Simulation summary

At the PBEsol level, α-NaVO3 (+0.5% equibiaxial strain in (100)) shows an E(ε) − E(0) of 0.040 meV atom⁻¹ and an average of the two in-plane principal stresses (tension taken as positive) of 0.280 GPa.

According to PBE+D3(BJ), Mo2S3Se (space group P3m1) (+3.6% axial strain along [11-20] at fixed cross-section) has an E(ε) − E(0) of 13.95 meV atom⁻¹ and a uniaxial stress (tension positive) of 6.865 GPa.

According to MACE-MPA-0 (machine-learned potential), VNiSi (space group F-43m) (+4.5% biaxial strain in (111), no Poisson relaxation) has an E(ε) − E(0) of 57.02 meV atom⁻¹ and an average of the two in-plane principal stresses (tension taken as positive) of 13.10 GPa.

According to vdW-DF, rhombohedral LaAlO3 (space group R-3c) (+2% uniaxial strain along [0001]) has an E(ε) − E(0) of 4.691 meV atom⁻¹ and a uniaxial stress (tension positive) of 6.470 GPa.

At the EAM (force field) level, TaWCo6 (space group P-6m2) (+1.5% equibiaxial strain in (11-20)) shows an E(ε) − E(0) of 0.931 meV atom⁻¹ and an average of the two in-plane principal stresses (tension taken as positive) of 1.746 GPa.

According to GFN1-xTB (tight binding), Sn3Si (space group P3m1) (-3% biaxial strain in (0001), no Poisson relaxation) has an E(ε) − E(0) of 21.20 meV atom⁻¹ and an average of the two in-plane principal stresses (tension taken as positive) of -4.059 GPa.

According to PBEsol, ZrSnO4 (space group Cmmm) (-3% biaxial strain in (010), no Poisson relaxation) has an E(ε) − E(0) of 45.08 meV atom⁻¹.

According to SevenNet-l3i5 (machine-learned potential), Al2TaNbO8 (space group Cm) (uniaxially strained by -1.5% along [010]) has an E(ε) − E(0) of 2.118 meV atom⁻¹ and a uniaxial stress (tension positive) of -3.715 GPa.

At the PET-OMAD-S (machine-learned potential) level, Nb3Ta3PtAl (space group R3) (+2.25% equibiaxial strain in (0001)) shows an E(ε) − E(0) of 12.45 meV atom⁻¹ and an average of the two in-plane principal stresses (tension taken as positive) of 5.180 GPa.

At the SevenNet-0 (machine-learned potential) level, Pb3S2Se (space group P-3m1) (uniaxially strained by +1.5% along [0001]) shows an E(ε) − E(0) of 0.696 meV atom⁻¹ and a uniaxial stress (tension positive) of 0.536 GPa.

At the PBEsol level, WTi3Si4 (space group Pmm2) (uniaxially strained by -1% along [001]) shows an E(ε) − E(0) of 0.329 meV atom⁻¹ and a uniaxial stress (tension positive) of -0.979 GPa.

According to PBEsol, Sc3Al2N5 (space group R-3m) (-3% biaxial strain in the (0001) plane) has an E(ε) − E(0) of 33.24 meV atom⁻¹ and an average of the two in-plane principal stresses (tension taken as positive) of -18.44 GPa.